DFT results

## CoBeB in Cmcm
PBEsol results
shear modulus: 129 GPa
modulus of elasticity in tension: 326 GPa

## HgGa2 in P-3m1
r2SCAN+rVV10 results
shear modulus: 13 GPa
modulus of elasticity in tension: 36 GPa

## Y2MoO6 in P2/c
r2SCAN+U results
shear modulus: 72.6 GPa
modulus of elasticity in tension: 189 GPa

## C49 TiSi2 in Cmcm
r2SCAN results
shear modulus: 116 GPa
modulus of elasticity in tension: 270 GPa
lab value: TiSi2 (C49, Cmcm): Young's modulus = 142 GPa (film, wafer curvature); TiSi2 (Fddd): shear modulus = 115 GPa

## MgZr2N3 in I41/amd
r2SCAN results
shear modulus: 169 GPa
modulus of elasticity in tension: 409 GPa

## Re2IrB6 in Cmcm
r2SCAN results
shear modulus: 242 GPa
modulus of elasticity in tension: 587 GPa

## Ga2GeO5 in C2/m
r2SCAN results
shear modulus: 66 GPa
modulus of elasticity in tension: 171 GPa

## Ca4HfN4 in P-1
r2SCAN results
shear modulus: 45 GPa
modulus of elasticity in tension: 115 GPa

## pyrite-type CdS2
r2SCAN results
shear modulus: 26 GPa
modulus of elasticity in tension: 70 GPa

## Rb4Th2(P2Se6)3 in P-1
r2SCAN+rVV10 results
shear modulus: 11 GPa
modulus of elasticity in tension: 30 GPa

## K3TaNb2O6(BO3)2 in Cm
r2SCAN results
shear modulus: 53 GPa
modulus of elasticity in tension: 142 GPa

## Cs2HgSnTe4 in I-42m
r2SCAN+rVV10 results
shear modulus: 10 GPa
modulus of elasticity in tension: 26 GPa